Calculated properties

Mo3Zn3C in Fd-3m by r2SCAN → imaginary dielectric function ε2 (interband only) at 0.5 eV 53, imaginary dielectric function ε2 (interband only) at 0.75 eV 51, imaginary dielectric function ε2 (interband only) at 1 eV 58, imaginary dielectric function ε2 (interband only) at 1.25 eV 55, imaginary dielectric function ε2 (interband only) at 1.5 eV 35, imaginary dielectric function ε2 (interband only) at 2 eV 23
Ag2Zn6Ga3 in P-1 by r2SCAN → imaginary dielectric function ε2 (interband only) at 0.5 eV 150, imaginary dielectric function ε2 (interband only) at 0.75 eV 104, imaginary dielectric function ε2 (interband only) at 1 eV 68, imaginary dielectric function ε2 (interband only) at 1.25 eV 46, imaginary dielectric function ε2 (interband only) at 1.5 eV 37, imaginary dielectric function ε2 (interband only) at 2 eV 25
BaMg3In2 in C2/m by r2SCAN → imaginary dielectric function ε2 (interband only) at 3 eV 12, imaginary dielectric function ε2 (interband only) at 5 eV 2.6
LaAu4 in I4/mmm by r2SCAN → imaginary dielectric function ε2 (interband only) at 0.5 eV 50, imaginary dielectric function ε2 (interband only) at 0.75 eV 35, imaginary dielectric function ε2 (interband only) at 1 eV 22, imaginary dielectric function ε2 (interband only) at 1.25 eV 21, imaginary dielectric function ε2 (interband only) at 1.5 eV 24, imaginary dielectric function ε2 (interband only) at 2 eV 14